DFT results

Task: estimate the TASK result for MgZn4Se3Te2 (space group R3m).
Answer: m_e* 0.21 m_e

Task: estimate the LDA result for Ca2AgAlTe4 (space group I-42m, no. 121).
Answer: m_e* 0.20 m_e

Task: estimate the mBEEF result for scandium niobate (space group I4_1/a, no. 88).
Answer: m_e* 1.95 m_e

Task: estimate the r²SCAN+SOC result for AgMgRhH6 (space group F-43m, no. 216).
Answer: m_e* 0.58 m_e

Q: What does r²SCAN+SOC give for ordered Rb0.5K0.5TlCl2 (space group P2/m, no. 10)?
A: The m_e* is 0.56 m_e.

Q: What does TASK give for AgCd2InS4 (space group I-42m, no. 121)?
A: The m_e* is 0.21 m_e.

Q: What does mBEEF give for Zn2HfO4 (space group C2/m)?
A: The m_e* is 0.37 m_e.

Task: estimate the AM05 result for YMoN3 (space group P2_1/m, no. 11).
Answer: m_e* 0.76 m_e

Task: estimate the MS0 result for AlWN3 (space group P2_1/m, no. 11).
Answer: m_e* 0.61 m_e

Q: What does GGA-PBEsol give for Pb2Zn2S3Se (space group R3m)?
A: The m_e* is 0.68 m_e.

Q: What does LDA give for HfPbGe2O8 (space group Cmm2, no. 35)?
A: The m_e* is 0.23 m_e.

Task: estimate the r²SCAN result for KTlSr2Br6 (space group R3, no. 146).
Answer: m_e* 0.91 m_e